Calculated properties

a mean-field microkinetic model on optB88-vdW//rev-vdW-DF2 (worse than guessing on published processes) run on thermal ALD of Cu on Cu(111) from Cu(hfac)2, then SiH4, doses: 10 Pa for 2 s then 100 Pa for 10 s, with 5 s purges, hfac: hexafluoroacetylacetonate (remark: this model missed its lab check; the precursor already loosens a ligand as it lands; the model has no sink for the precursor's carbon, so any that stays limits growth; no growth of Cu, with solid Si favoured; that may be false, as this functional puts deposition too far uphill) finished: net Cu growth per cycle (100 °C) = 0.00 atoms/nm²